{"formula": "delafossite YCuO₂", "sg": "R3̄m", "case": "Pb dopant on an Y site, 1 in 7", "xc": "HSE06", "remark": "doubtful: it includes the strain energy of another functional's geometry", "substitution energy E_sub [eV]": 8.1}